Simulation summary

| Crystal | Symmetry | Case | Functional | Remark | ¹⁷⁷Hf Fermi contact hyperfine interaction [MHz] | ¹⁷⁷Hf anisotropic hyperfine parameter b (A∥ = a + 2b) [MHz] |
|---|---|---|---|---|---|---|
| HfZrO4 | Pc | Al on Zr's site next to N on O's site, polar orthorhombic phase, Hf and Zr in alternate (001) planes, charge +1, spin 1/2, on the O site with 1 Hf and 2 Zr at a mean 2.11 Å, about C1 symmetry, nucleus: Hf with 6 O at 2.03 to 2.20 Å and 1 N at 2.34 Å, 2.34 Å from the atom with the most spin | DD-PBE0 on HSE06 geometries | the isotropic part lacks core polarization | -15.2 | -0.63 |
| monoclinic HfO2 | - | tin–barium complex (SnHf–BaHf), charge -1, spin 1/2, about C1 symmetry, nucleus: Hf with 7 O at 2.02 to 2.32 Å, 2.11 Å from the atom with the most spin | r2SCAN on HSE06 geometries | the isotropic part lacks core polarization | -10.8 | 0.82 |
| hafnon (HfSiO4) | - | tin on the hafnium site (SnHf), charge -1, spin 1/2, about D2d symmetry, nucleus: Hf with 8 O at 2.08 to 2.32 Å, 3.61 Å from the atom with the most spin, mean of 4 alike | DD-PBE0 on HSE06 geometries | this charge is never the stable one; the isotropic part lacks core polarization | -1.67 | 0.02 |